Relaxed structures from a DFT study of an N vacancy near the interface of pseudomorphic Al0.5Ga0.5N on GaN(0001)

They can include metastable forms and reference structures, such as a clean host or a free molecule. Learned potentials proposed many of the starting structures, and made any amorphous part.

A periodic cell (Al40Ga120N159, charge -2, net moment 1 μB), relaxed in r2SCAN:
319
Lattice="12.7344 0 0 0 11.0283 0 0 0 25.6158" pbc="T T T"
N 0.017 1.846 0.727
N 9.566 1.846 0.676
N 3.187 1.85 0.671
N 6.386 1.855 0.713
N 1.601 4.606 0.682
N 4.786 4.608 0.723
N 7.97 4.603 0.676
N 11.158 4.603 0.726
N 0.012 7.361 0.682
N 3.196 7.362 0.719
N 6.376 7.353 0.668
N 9.566 7.361 0.722
N 1.608 10.119 0.719
N 4.79 10.12 0.669
N 7.982 10.121 0.712
N 11.16 10.116 0.679
Ga 4.783 0.937 1.321
Ga 7.978 0.933 1.347
Ga 11.153 0.924 1.346
Ga 3.189 3.684 1.346
Ga 9.558 3.682 1.343
Ga 7.965 6.439 1.341
Ga 3.204 9.203 1.348
Ga 6.384 9.192 1.32
Ga 1.612 0.926 1.361
Ga 0.019 3.686 1.361
Ga 6.383 3.695 1.354
Ga 1.602 6.442 1.353
Ga 4.788 6.449 1.359
Ga 11.162 6.444 1.358
Ga 0.015 9.197 1.352
Ga 9.575 9.202 1.352
N 1.615 0.919 3.31
N 7.979 0.935 3.294
N 11.163 0.927 3.3
N 4.793 0.958 3.262
N 0.021 3.681 3.311
N 3.196 3.69 3.299
N 6.379 3.704 3.301
N 9.563 3.685 3.297
N 7.973 6.444 3.294
N 11.161 6.441 3.307
N 1.613 6.451 3.307
N 4.783 6.455 3.308
N 0.033 9.201 3.307
N 3.218 9.21 3.288
N 6.407 9.191 3.261
N 9.582 9.201 3.299
Ga 9.572 1.847 3.942
Ga 3.199 1.85 3.943
Ga 6.385 1.861 3.928
Ga 7.974 4.61 3.944
Ga 11.159 4.6 3.945
Ga 6.379 7.365 3.94
Ga 9.566 7.362 3.941
Ga 4.824 10.14 3.876
Ga 7.985 10.121 3.926
Ga 11.173 10.117 3.947
Ga 0.027 1.838 3.955
Ga 1.609 4.612 3.952
Ga 4.782 4.619 3.953
Ga 0.018 7.362 3.952
Ga 3.2 7.391 3.973
Ga 1.638 10.107 3.974
N 4.901 10.188 5.772
N 0.034 1.826 5.911
N 3.193 1.848 5.893
N 9.576 1.847 5.894
N 6.402 1.886 5.878
N 1.603 4.611 5.9
N 4.773 4.63 5.91
N 7.973 4.614 5.895
N 11.158 4.592 5.899
N 0.005 7.354 5.898
N 3.19 7.423 5.93
N 6.368 7.363 5.891
N 9.56 7.359 5.894
N 1.664 10.086 5.931
N 8.009 10.127 5.876
N 11.18 10.112 5.895
Ga 7.974 0.935 6.522
Ga 11.165 0.918 6.537
Ga 4.813 0.956 6.497
Ga 0.019 3.669 6.542
Ga 3.188 3.683 6.54
Ga 6.37 3.712 6.537
Ga 9.559 3.683 6.533
Ga 11.149 6.433 6.536
Ga 1.607 6.457 6.548
Ga 7.958 6.451 6.534
Ga 0.042 9.191 6.547
Ga 6.41 9.213 6.497
Ga 9.581 9.199 6.533
Ga 1.626 0.882 6.573
Ga 4.75 6.481 6.571
Ga 3.371 9.298 6.656
N 4.798 0.965 8.449
N 1.624 0.772 8.532
N 7.956 0.935 8.48
N 11.138 0.904 8.492
N 12.727 3.613 8.5
N 3.165 3.657 8.494
N 6.337 3.721 8.493
N 9.533 3.672 8.488
N 1.519 6.374 8.487
N 7.919 6.441 8.488
N 11.1 6.401 8.493
N 4.654 6.527 8.529
N 6.394 9.196 8.451
N 9.535 9.188 8.489
N 12.671 9.155 8.488
Ga 4.668 10.066 8.851
Ga 0.03 1.756 9.127
Ga 3.18 1.797 9.11
Ga 9.552 1.835 9.117
Ga 6.359 1.862 9.111
Ga 1.573 4.565 9.125
Ga 4.721 4.648 9.121
Ga 7.942 4.607 9.119
Ga 11.137 4.562 9.121
Ga 9.518 7.348 9.118
Ga 12.69 7.324 9.12
Ga 6.311 7.373 9.107
Ga 7.941 10.119 9.111
Ga 11.127 10.097 9.124
Ga 2.956 7.527 9.198
Ga 1.652 9.825 9.204
N 4.714 10.079 10.951
N 3.166 1.828 11.074
N 6.347 1.827 11.074
N 9.538 1.83 11.078
N 12.714 1.82 11.09
N 1.571 4.576 11.088
N 4.753 4.585 11.084
N 7.943 4.59 11.079
N 11.122 4.579 11.086
N 6.343 7.345 11.071
N 9.523 7.342 11.083
N 12.706 7.336 11.089
N 7.928 10.104 11.075
N 11.115 10.097 11.087
N 3.151 7.312 11.17
N 1.541 10.102 11.174
Ga 1.576 0.909 11.713
Ga 4.749 0.873 11.659
Ga 7.94 0.913 11.696
Ga 11.124 0.904 11.718
Ga 3.166 3.659 11.712
Ga 6.345 3.666 11.696
Ga 9.529 3.666 11.714
Ga 12.716 3.657 11.705
Ga 1.556 6.408 11.739
Ga 4.755 6.421 11.71
Ga 7.928 6.43 11.709
Ga 11.117 6.421 11.706
Ga 3.159 9.176 11.706
Ga 6.306 9.194 11.659
Ga 9.519 9.183 11.702
Ga 12.695 9.171 11.741
N 1.608 0.937 13.679
N 4.729 0.883 13.658
N 7.976 0.93 13.658
N 11.095 0.892 13.693
N 3.139 3.649 13.69
N 9.502 3.65 13.688
N 0.013 3.684 13.668
N 6.383 3.685 13.659
N 1.533 6.4 13.712
N 4.798 6.439 13.676
N 7.909 6.409 13.685
N 11.152 6.441 13.668
N 3.204 9.202 13.677
N 6.31 9.169 13.659
N 9.56 9.201 13.664
N 12.675 9.157 13.713
Al 3.175 1.827 14.254
Ga 6.348 1.826 14.256
Al 9.534 1.83 14.26
Ga 12.721 1.83 14.278
Al 1.576 4.581 14.268
Ga 4.763 4.587 14.273
Al 7.941 4.588 14.257
Ga 11.127 4.586 14.275
Ga 3.17 7.343 14.265
Ga 9.532 7.346 14.272
Al 12.712 7.34 14.275
Al 6.35 7.352 14.252
Ga 1.577 10.102 14.266
Al 4.76 10.102 14.257
Ga 7.934 10.101 14.258
Al 11.12 10.101 14.268
N 3.145 1.812 16.158
N 6.385 1.85 16.228
N 9.505 1.815 16.16
N 0.017 1.85 16.243
N 1.548 4.566 16.167
N 4.795 4.606 16.239
N 7.914 4.572 16.158
N 11.161 4.607 16.24
N 6.324 7.333 16.156
N 12.687 7.325 16.173
N 3.202 7.363 16.237
N 9.568 7.365 16.238
N 1.609 10.121 16.238
N 4.734 10.087 16.159
N 7.975 10.122 16.229
N 11.094 10.086 16.167
Al 1.588 0.916 16.792
Ga 4.76 0.91 16.797
Al 7.951 0.916 16.79
Ga 11.123 0.91 16.801
Ga 3.168 3.664 16.799
Al 6.361 3.672 16.791
Ga 9.531 3.667 16.798
Al 12.727 3.673 16.799
Ga 1.575 6.422 16.799
Al 4.77 6.432 16.79
Ga 7.938 6.425 16.796
Al 11.133 6.43 16.8
Al 3.177 9.188 16.79
Ga 6.349 9.183 16.798
Al 9.54 9.189 16.794
Ga 12.715 9.182 16.799
N 1.623 0.939 18.69
N 7.989 0.938 18.688
N 0.029 3.695 18.695
N 6.398 3.694 18.689
N 4.807 6.452 18.688
N 11.171 6.451 18.695
N 3.214 9.209 18.689
N 9.579 9.209 18.691
N 4.739 0.899 18.762
N 11.104 0.899 18.764
N 3.147 3.655 18.762
N 9.513 3.656 18.762
N 1.554 6.412 18.763
N 7.921 6.413 18.761
N 6.33 9.17 18.762
N 12.696 9.17 18.763
Ga 0.004 1.841 19.329
Al 3.175 1.834 19.328
Ga 6.371 1.841 19.327
Al 9.541 1.834 19.327
Al 1.583 4.591 19.329
Ga 4.779 4.598 19.325
Al 7.95 4.591 19.327
Ga 11.145 4.598 19.331
Al 6.358 7.348 19.326
Al 12.725 7.348 19.328
Ga 3.187 7.356 19.326
Ga 9.552 7.355 19.329
Ga 1.595 10.112 19.326
Al 4.766 10.105 19.326
Ga 7.962 10.113 19.328
Al 11.133 10.105 19.328
N 3.148 1.82 21.22
N 9.517 1.82 21.219
N 1.556 4.576 21.221
N 7.924 4.576 21.219
N 6.332 7.333 21.218
N 12.699 7.333 21.22
N 4.741 10.091 21.218
N 11.108 10.091 21.22
N 0.032 1.858 21.291
N 6.4 1.859 21.29
N 4.808 4.615 21.288
N 11.175 4.615 21.293
N 3.216 7.372 21.289
N 9.583 7.372 21.291
N 1.624 10.129 21.289
N 7.992 10.13 21.29
Al 1.597 0.924 21.861
Ga 4.768 0.917 21.859
Al 7.966 0.925 21.86
Ga 11.135 0.916 21.862
Al 0.006 3.681 21.864
Ga 3.176 3.674 21.861
Al 6.373 3.683 21.86
Ga 9.543 3.673 21.862
Ga 1.584 6.43 21.862
Al 4.781 6.438 21.859
Ga 7.952 6.43 21.86
Al 11.149 6.438 21.864
Al 3.189 9.195 21.86
Ga 6.36 9.187 21.859
Al 9.558 9.195 21.862
Ga 12.727 9.187 21.861
N 1.634 0.945 23.752
N 4.747 0.907 23.815
N 8.005 0.947 23.751
N 11.116 0.904 23.819
N 0.044 3.702 23.757
N 3.155 3.664 23.817
N 6.41 3.706 23.752
N 9.524 3.662 23.819
N 1.563 6.418 23.818
N 7.932 6.418 23.816
N 4.817 6.46 23.75
N 11.187 6.459 23.757
N 3.227 9.217 23.752
N 6.341 9.175 23.815
N 9.598 9.216 23.753
N 12.708 9.175 23.817
Ga 0.014 1.846 24.395
Al 3.185 1.844 24.395
Al 9.557 1.842 24.399
Ga 6.382 1.85 24.385
Al 1.596 4.601 24.403
Ga 4.787 4.606 24.392
Al 7.964 4.6 24.398
Ga 11.156 4.603 24.395
Al 0.005 7.356 24.403
Ga 3.196 7.361 24.39
Al 6.371 7.353 24.393
Ga 9.564 7.361 24.392
Ga 1.605 10.118 24.39
Al 4.781 10.114 24.394
Ga 7.976 10.119 24.385
Al 11.15 10.113 24.401

A periodic cell (Al40Ga120N159, charge -4, net moment 1 μB), relaxed in r2SCAN:
319
Lattice="12.7344 0 0 0 11.0283 0 0 0 25.6158" pbc="T T T"
N 9.557 1.847 0.672
N 0.007 1.851 0.718
N 3.184 1.853 0.661
N 6.379 1.855 0.71
N 1.595 4.606 0.676
N 4.781 4.608 0.72
N 7.964 4.603 0.673
N 11.151 4.604 0.723
N 0.005 7.358 0.672
N 3.191 7.362 0.713
N 6.37 7.354 0.665
N 9.559 7.361 0.719
N 1.599 10.121 0.711
N 4.783 10.12 0.662
N 7.973 10.122 0.71
N 11.149 10.119 0.669
Ga 4.775 0.935 1.323
Ga 11.146 0.925 1.345
Ga 3.183 3.684 1.348
Ga 9.551 3.682 1.346
Ga 7.959 6.439 1.344
Ga 0.003 9.195 1.341
Ga 3.196 9.203 1.346
Ga 6.375 9.192 1.323
Ga 1.605 0.933 1.352
Ga 7.97 0.933 1.351
Ga 0.014 3.689 1.363
Ga 6.376 3.693 1.358
Ga 1.596 6.443 1.353
Ga 4.782 6.449 1.362
Ga 11.156 6.446 1.359
Ga 9.566 9.203 1.353
N 1.606 0.934 3.29
N 7.969 0.934 3.295
N 11.154 0.929 3.294
N 4.783 0.953 3.26
N 0.015 3.688 3.309
N 3.189 3.691 3.297
N 6.373 3.698 3.303
N 9.557 3.685 3.297
N 7.967 6.441 3.293
N 11.154 6.442 3.305
N 1.608 6.453 3.303
N 4.776 6.455 3.306
N 0.01 9.196 3.284
N 3.203 9.212 3.278
N 6.394 9.19 3.259
N 9.569 9.2 3.295
Ga 3.192 1.849 3.948
Ga 9.562 1.846 3.946
Ga 6.371 1.853 3.94
Ga 7.966 4.607 3.95
Ga 11.153 4.602 3.949
Ga 6.372 7.364 3.944
Ga 9.559 7.362 3.945
Ga 1.611 10.119 3.944
Ga 4.806 10.136 3.891
Ga 7.971 10.118 3.932
Ga 11.161 10.117 3.945
Ga 0.018 1.843 3.954
Ga 1.605 4.617 3.96
Ga 4.776 4.618 3.956
Ga 0.013 7.364 3.953
Ga 3.193 7.397 3.982
N 4.875 10.17 5.78
N 0.017 1.843 5.905
N 3.189 1.843 5.894
N 9.563 1.847 5.895
N 6.383 1.869 5.888
N 1.602 4.616 5.906
N 4.771 4.622 5.906
N 7.966 4.607 5.899
N 11.151 4.598 5.9
N 0.005 7.355 5.896
N 3.189 7.425 5.927
N 6.368 7.357 5.887
N 9.556 7.357 5.897
N 1.599 10.116 5.865
N 7.993 10.123 5.875
N 11.155 10.117 5.888
Ga 4.793 0.92 6.527
Ga 7.963 0.928 6.528
Ga 11.157 0.922 6.537
Ga 0.017 3.68 6.547
Ga 3.187 3.677 6.546
Ga 6.362 3.697 6.544
Ga 9.555 3.683 6.537
Ga 7.954 6.447 6.54
Ga 11.153 6.439 6.542
Ga 0.027 9.199 6.537
Ga 6.387 9.208 6.506
Ga 9.567 9.199 6.538
Ga 1.609 0.887 6.565
Ga 1.62 6.47 6.564
Ga 4.749 6.476 6.573
Ga 3.287 9.322 6.696
N 6.439 9.172 8.448
N 1.6 0.817 8.52
N 4.781 0.886 8.478
N 7.959 0.924 8.487
N 11.137 0.915 8.492
N 0.002 3.643 8.503
N 3.175 3.643 8.499
N 6.349 3.678 8.499
N 9.543 3.671 8.492
N 1.583 6.416 8.504
N 7.942 6.424 8.493
N 11.124 6.409 8.498
N 4.71 6.466 8.52
N 9.542 9.186 8.492
N 12.644 9.157 8.473
Ga 4.648 9.917 8.906
Ga 0.028 1.782 9.124
Ga 3.181 1.776 9.111
Ga 6.34 1.816 9.115
Ga 9.549 1.834 9.118
Ga 1.598 4.593 9.121
Ga 4.741 4.621 9.12
Ga 7.945 4.591 9.119
Ga 11.144 4.574 9.122
Ga 9.534 7.346 9.116
Ga 12.73 7.338 9.116
Ga 6.326 7.358 9.107
Ga 1.669 9.834 9.114
Ga 7.951 10.109 9.116
Ga 11.129 10.103 9.122
Ga 3.082 7.611 9.22
N 4.743 10.094 11.029
N 3.173 1.828 11.082
N 6.354 1.825 11.083
N 9.542 1.831 11.083
N 12.717 1.826 11.093
N 1.579 4.578 11.09
N 4.764 4.579 11.091
N 7.95 4.588 11.084
N 11.127 4.583 11.091
N 6.356 7.343 11.08
N 9.534 7.343 11.086
N 12.718 7.339 11.092
N 7.94 10.101 11.085
N 11.123 10.101 11.089
N 3.163 7.304 11.216
N 1.553 10.108 11.151
Ga 1.581 0.904 11.704
Ga 4.757 0.879 11.679
Ga 7.945 0.909 11.699
Ga 11.131 0.906 11.715
Ga 3.172 3.659 11.71
Ga 6.354 3.662 11.696
Ga 9.536 3.666 11.713
Ga 12.725 3.662 11.701
Ga 1.567 6.41 11.738
Ga 4.768 6.417 11.717
Ga 7.938 6.429 11.708
Ga 11.13 6.426 11.703
Ga 3.166 9.18 11.696
Ga 6.32 9.191 11.678
Ga 9.531 9.184 11.702
Ga 12.717 9.18 11.724
N 1.613 0.94 13.681
N 4.734 0.894 13.684
N 7.983 0.93 13.665
N 11.1 0.893 13.696
N 0.019 3.686 13.67
N 3.143 3.652 13.696
N 6.392 3.685 13.665
N 9.509 3.65 13.693
N 1.535 6.399 13.722
N 4.811 6.436 13.69
N 7.919 6.408 13.691
N 11.159 6.443 13.671
N 3.206 9.206 13.686
N 6.323 9.165 13.681
N 9.569 9.201 13.668
N 12.682 9.159 13.71
Al 3.178 1.831 14.257
Ga 6.355 1.829 14.262
Al 9.54 1.83 14.259
Ga 12.727 1.832 14.273
Al 1.581 4.583 14.267
Ga 4.77 4.585 14.273
Al 7.948 4.589 14.257
Ga 11.134 4.589 14.271
Ga 3.175 7.345 14.255
Al 6.36 7.35 14.259
Ga 9.54 7.346 14.27
Al 12.718 7.343 14.271
Ga 1.583 10.104 14.261
Al 4.764 10.104 14.253
Ga 7.943 10.101 14.262
Al 11.129 10.101 14.263
N 3.145 1.814 16.163
N 9.509 1.816 16.162
N 0.02 1.852 16.244
N 6.391 1.852 16.236
N 1.551 4.566 16.169
N 4.799 4.605 16.244
N 7.918 4.573 16.161
N 11.164 4.609 16.242
N 6.33 7.332 16.164
N 12.689 7.328 16.173
N 3.206 7.363 16.237
N 9.573 7.366 16.241
N 1.611 10.123 16.24
N 4.738 10.088 16.162
N 7.981 10.123 16.236
N 11.098 10.088 16.166
Al 1.59 0.917 16.789
Ga 4.762 0.91 16.794
Al 7.956 0.918 16.79
Ga 11.126 0.911 16.797
Ga 3.17 3.665 16.798
Al 6.365 3.673 16.792
Ga 9.535 3.668 16.796
Al 12.731 3.674 16.796
Ga 1.578 6.424 16.792
Al 4.772 6.433 16.786
Ga 7.943 6.426 16.796
Al 11.138 6.432 16.797
Al 3.18 9.188 16.783
Ga 6.352 9.184 16.795
Al 9.546 9.19 16.793
Ga 12.719 9.184 16.795
N 1.624 0.94 18.689
N 7.992 0.939 18.688
N 0.031 3.696 18.693
N 6.401 3.696 18.689
N 4.808 6.453 18.687
N 11.173 6.452 18.693
N 3.216 9.21 18.685
N 9.582 9.21 18.69
N 4.74 0.9 18.762
N 11.105 0.9 18.763
N 3.147 3.657 18.764
N 9.514 3.656 18.762
N 1.555 6.413 18.761
N 7.923 6.413 18.762
N 6.332 9.171 18.762
N 12.697 9.171 18.763
Ga 0.005 1.842 19.326
Al 3.176 1.835 19.324
Ga 6.372 1.842 19.325
Al 9.542 1.835 19.325
Al 1.584 4.593 19.325
Ga 4.78 4.6 19.323
Al 7.951 4.592 19.326
Ga 11.146 4.599 19.328
Al 6.359 7.349 19.323
Al 12.726 7.349 19.324
Ga 3.188 7.357 19.321
Ga 9.555 7.356 19.327
Ga 1.597 10.113 19.322
Al 4.767 10.106 19.322
Ga 7.963 10.114 19.325
Al 11.134 10.106 19.325
N 3.146 1.82 21.215
N 9.514 1.821 21.216
N 1.554 4.577 21.216
N 7.923 4.577 21.216
N 6.33 7.333 21.215
N 12.697 7.333 21.216
N 4.738 10.091 21.214
N 11.105 10.091 21.216
N 0.031 1.86 21.288
N 6.399 1.86 21.288
N 4.807 4.617 21.286
N 11.173 4.616 21.29
N 3.215 7.373 21.285
N 9.582 7.373 21.289
N 1.623 10.131 21.286
N 7.991 10.131 21.288
Al 1.596 0.925 21.857
Ga 4.766 0.917 21.856
Al 7.964 0.926 21.858
Ga 11.133 0.917 21.859
Al 0.005 3.682 21.861
Ga 3.174 3.675 21.857
Al 6.372 3.683 21.859
Ga 9.541 3.674 21.861
Ga 1.582 6.431 21.858
Al 4.779 6.439 21.857
Ga 7.949 6.43 21.858
Al 11.148 6.439 21.861
Al 3.188 9.196 21.856
Ga 6.357 9.187 21.856
Al 9.556 9.196 21.859
Ga 12.725 9.187 21.857
N 1.631 0.947 23.746
N 8.001 0.948 23.747
N 6.407 3.707 23.748
N 4.815 6.46 23.746
N 3.224 9.218 23.745
N 9.593 9.217 23.748
N 4.744 0.907 23.81
N 11.111 0.905 23.814
N 0.041 3.705 23.751
N 3.151 3.665 23.812
N 9.519 3.662 23.816
N 1.56 6.419 23.812
N 7.928 6.418 23.813
N 11.183 6.46 23.751
N 6.337 9.175 23.811
N 12.703 9.175 23.812
Ga 0.009 1.849 24.392
Al 3.182 1.846 24.391
Al 9.552 1.843 24.398
Ga 6.378 1.851 24.386
Al 1.592 4.601 24.401
Ga 4.783 4.606 24.393
Al 7.959 4.6 24.399
Ga 11.153 4.605 24.395
Al 0.001 7.356 24.398
Ga 3.192 7.361 24.388
Al 6.366 7.354 24.393
Ga 9.561 7.361 24.392
Ga 1.601 10.12 24.387
Al 4.776 10.115 24.391
Ga 7.971 10.12 24.385
Al 11.144 10.114 24.396

A periodic cell (Al40Ga120N159, charge -3), relaxed in r2SCAN:
319
Lattice="12.7344 0 0 0 11.0283 0 0 0 25.6158" pbc="T T T"
N 0.004 1.818 0.723
N 3.181 1.816 0.674
N 6.369 1.819 0.721
N 9.55 1.822 0.676
N 1.588 4.571 0.662
N 4.779 4.573 0.708
N 7.958 4.58 0.672
N 11.145 4.582 0.719
N 3.186 7.334 0.711
N 6.371 7.341 0.664
N 9.553 7.341 0.721
N 12.727 7.342 0.666
N 1.594 10.094 0.716
N 4.775 10.092 0.668
N 7.962 10.095 0.723
N 11.143 10.092 0.677
Ga 4.769 0.894 1.349
Ga 11.137 0.898 1.348
Ga 3.178 3.653 1.334
Ga 9.546 3.658 1.343
Ga 1.578 6.408 1.319
Ga 4.791 6.415 1.331
Ga 7.954 6.417 1.342
Ga 3.19 9.177 1.347
Ga 6.36 9.174 1.346
Ga 1.599 0.899 1.365
Ga 7.966 0.905 1.36
Ga 0.004 3.659 1.352
Ga 6.375 3.66 1.351
Ga 11.148 6.423 1.354
Ga -0.001 9.175 1.35
Ga 9.557 9.18 1.363
N 1.598 0.883 3.313
N 4.772 0.885 3.3
N 7.963 0.897 3.307
N 11.141 0.894 3.3
N 3.183 3.649 3.283
N 6.375 3.648 3.296
N 12.732 3.647 3.296
N 9.55 3.656 3.295
N 1.569 6.396 3.257
N 4.801 6.398 3.265
N 7.96 6.414 3.292
N 11.144 6.417 3.3
N 0.011 9.175 3.303
N 3.189 9.155 3.285
N 6.361 9.173 3.298
N 9.555 9.177 3.311
Ga 0.004 1.808 3.946
Ga 3.185 1.814 3.948
Ga 6.364 1.809 3.944
Ga 9.553 1.818 3.949
Ga 1.59 4.567 3.93
Ga 4.779 4.567 3.927
Ga 7.959 4.577 3.944
Ga 11.144 4.576 3.941
Ga 0.003 7.337 3.941
Ga 3.184 7.294 3.871
Ga 6.368 7.336 3.941
Ga 9.551 7.335 3.945
Ga 1.619 10.068 3.98
Ga 4.759 10.073 3.973
Ga 7.952 10.086 3.958
Ga 11.153 10.087 3.962
N 3.182 7.199 5.765
N 0.005 1.802 5.895
N 3.183 1.816 5.892
N 6.363 1.806 5.893
N 9.551 1.823 5.902
N 1.579 4.545 5.875
N 4.786 4.546 5.874
N 7.957 4.583 5.895
N 11.144 4.582 5.894
N 0.001 7.344 5.889
N 6.365 7.344 5.889
N 9.55 7.341 5.896
N 1.652 10.051 5.939
N 4.731 10.062 5.924
N 7.946 10.086 5.914
N 11.16 10.086 5.916
Ga 4.763 0.883 6.543
Ga 7.955 0.901 6.541
Ga 11.146 0.901 6.543
Ga 6.37 3.646 6.534
Ga 12.731 3.645 6.535
Ga 3.183 3.654 6.524
Ga 9.551 3.667 6.536
Ga 1.583 6.386 6.496
Ga 4.782 6.386 6.499
Ga 7.954 6.429 6.535
Ga 11.147 6.429 6.535
Ga 9.552 9.18 6.548
Ga 1.606 0.878 6.551
Ga 0.044 9.181 6.577
Ga 6.328 9.183 6.574
Ga 3.204 8.965 6.656
N 7.956 0.926 8.498
N 11.14 0.927 8.498
N 1.579 0.986 8.493
N 4.779 0.986 8.485
N 3.181 3.703 8.478
N 6.376 3.688 8.491
N 9.549 3.69 8.492
N 12.722 3.69 8.492
N 1.567 6.415 8.45
N 4.795 6.409 8.457
N 7.952 6.464 8.49
N 11.147 6.465 8.493
N 0.115 9.241 8.532
N 6.245 9.241 8.529
N 9.548 9.214 8.505
Ga 3.178 7.489 8.841
Ga 9.549 1.845 9.123
Ga 3.18 1.877 9.118
Ga 6.367 1.852 9.127
Ga 12.725 1.854 9.129
Ga 1.591 4.612 9.111
Ga 4.772 4.607 9.114
Ga 7.956 4.621 9.115
Ga 11.141 4.62 9.118
Ga 0.029 7.391 9.11
Ga 6.337 7.388 9.107
Ga 9.548 7.374 9.124
Ga 7.903 10.114 9.127
Ga 11.191 10.115 9.125
Ga 1.84 10.187 9.215
Ga 4.509 10.192 9.188
N 3.178 7.424 10.959
N 3.181 1.871 11.09
N 6.362 1.867 11.095
N 9.549 1.859 11.086
N 12.724 1.87 11.097
N 1.594 4.627 11.075
N 4.766 4.623 11.081
N 7.959 4.62 11.079
N 11.135 4.619 11.085
N 6.367 7.379 11.074
N 9.544 7.371 11.09
N 12.732 7.38 11.077
N 7.953 10.129 11.092
N 11.138 10.133 11.088
N 1.558 10.155 11.192
N 4.792 10.151 11.163
Ga 4.745 6.485 11.648
Ga 7.954 0.941 11.708
Ga 11.139 0.939 11.719
Ga 1.585 0.963 11.735
Ga 4.771 0.955 11.737
Ga 0 3.711 11.703
Ga 3.178 3.705 11.713
Ga 6.363 3.708 11.702
Ga 9.545 3.697 11.712
Ga 1.615 6.484 11.658
Ga 7.948 6.456 11.71
Ga 11.146 6.459 11.7
Ga 3.177 9.223 11.705
Ga 6.363 9.212 11.72
Ga 9.547 9.214 11.7
Ga 12.721 9.213 11.727
N 4.797 6.479 13.634
N 4.741 0.932 13.714
N 11.109 0.92 13.699
N 1.623 0.972 13.696
N 7.987 0.957 13.673
N 0.03 3.719 13.667
N 3.151 3.683 13.692
N 6.396 3.719 13.666
N 9.517 3.676 13.692
N 1.566 6.442 13.662
N 7.924 6.433 13.69
N 11.173 6.47 13.666
N 3.213 9.224 13.68
N 6.34 9.188 13.704
N 9.58 9.228 13.668
N 12.691 9.187 13.71
Al 1.591 4.625 14.249
Al 3.183 1.867 14.276
Ga 6.367 1.863 14.277
Al 9.548 1.856 14.263
Ga 12.731 1.864 14.28
Ga 4.773 4.628 14.258
Al 7.957 4.615 14.259
Ga 11.141 4.616 14.27
Al 0.003 7.368 14.254
Ga 3.183 7.373 14.268
Al 6.359 7.368 14.252
Ga 9.55 7.372 14.268
Ga 1.589 10.13 14.265
Al 4.774 10.128 14.256
Ga 7.958 10.127 14.275
Al 11.138 10.126 14.268
N 3.149 1.838 16.174
N 9.515 1.833 16.165
N 0.025 1.872 16.246
N 6.397 1.871 16.244
N 1.556 4.593 16.155
N 4.804 4.63 16.232
N 7.924 4.59 16.162
N 11.17 4.626 16.239
N 6.328 7.343 16.157
N 12.701 7.342 16.159
N 3.212 7.381 16.239
N 9.578 7.383 16.238
N 1.619 10.141 16.24
N 4.74 10.105 16.163
N 7.987 10.14 16.244
N 11.105 10.105 16.169
Al 1.593 0.935 16.794
Ga 4.767 0.928 16.797
Al 7.961 0.934 16.796
Ga 11.132 0.928 16.801
Al 0.003 3.695 16.793
Ga 3.174 3.691 16.796
Al 6.368 3.694 16.792
Ga 9.541 3.685 16.798
Ga 1.583 6.442 16.798
Al 4.777 6.448 16.794
Ga 7.948 6.442 16.794
Al 11.145 6.448 16.792
Al 3.185 9.206 16.789
Ga 6.356 9.197 16.793
Al 9.552 9.205 16.796
Ga 12.725 9.197 16.793
N 1.625 0.946 18.691
N 7.993 0.946 18.693
N 0.035 3.705 18.691
N 6.4 3.705 18.69
N 4.81 6.46 18.691
N 11.177 6.461 18.689
N 3.218 9.217 18.688
N 9.585 9.217 18.692
N 4.742 0.907 18.763
N 11.108 0.907 18.765
N 3.15 3.666 18.762
N 9.517 3.664 18.763
N 1.558 6.421 18.763
N 7.925 6.421 18.761
N 6.333 9.177 18.76
N 12.7 9.177 18.761
Ga 0.006 1.849 19.326
Al 3.178 1.841 19.324
Ga 6.374 1.849 19.326
Al 9.545 1.841 19.328
Al 1.586 4.599 19.327
Ga 4.782 4.606 19.327
Al 7.953 4.598 19.326
Ga 11.149 4.606 19.326
Ga 3.19 7.364 19.325
Al 6.362 7.355 19.326
Ga 9.557 7.362 19.326
Al 12.728 7.356 19.326
Ga 1.598 10.119 19.324
Al 4.769 10.112 19.324
Ga 7.965 10.119 19.326
Al 11.137 10.112 19.326
N 3.146 1.816 21.215
N 9.514 1.817 21.22
N 1.554 4.573 21.218
N 7.922 4.574 21.217
N 6.331 7.331 21.217
N 12.697 7.331 21.217
N 4.738 10.088 21.216
N 11.105 10.088 21.218
N 0.031 1.855 21.288
N 6.399 1.855 21.288
N 4.807 4.612 21.288
N 11.173 4.613 21.288
N 3.215 7.369 21.288
N 9.582 7.37 21.288
N 1.623 10.127 21.287
N 7.99 10.127 21.288
Al 1.596 0.92 21.859
Ga 4.765 0.912 21.858
Al 7.963 0.92 21.861
Ga 11.132 0.912 21.861
Al 0.003 3.676 21.86
Ga 3.173 3.667 21.857
Al 6.372 3.676 21.859
Ga 9.541 3.669 21.86
Ga 1.581 6.427 21.858
Al 4.78 6.434 21.858
Ga 7.949 6.426 21.859
Al 11.146 6.434 21.86
Al 3.188 9.192 21.858
Ga 6.357 9.184 21.858
Al 9.555 9.191 21.861
Ga 12.724 9.184 21.858
N 1.628 0.932 23.749
N 0.034 3.687 23.749
N 6.406 3.687 23.749
N 4.814 6.446 23.748
N 11.178 6.446 23.749
N 3.22 9.204 23.748
N 4.741 0.89 23.813
N 7.996 0.932 23.752
N 11.108 0.89 23.817
N 3.149 3.644 23.811
N 9.516 3.647 23.815
N 1.555 6.404 23.812
N 7.926 6.405 23.813
N 6.334 9.164 23.812
N 9.588 9.204 23.752
N 12.699 9.164 23.812
Ga 0.006 1.83 24.394
Al 3.18 1.824 24.398
Ga 6.373 1.831 24.393
Al 9.548 1.827 24.4
Al 1.587 4.58 24.39
Ga 4.782 4.586 24.383
Al 7.956 4.584 24.397
Ga 11.148 4.59 24.391
Ga 3.189 7.346 24.385
Al 6.367 7.343 24.392
Ga 9.556 7.348 24.393
Al 12.729 7.344 24.393
Ga 1.597 10.104 24.39
Al 4.773 10.098 24.395
Ga 7.965 10.104 24.394
Al 11.14 10.098 24.401
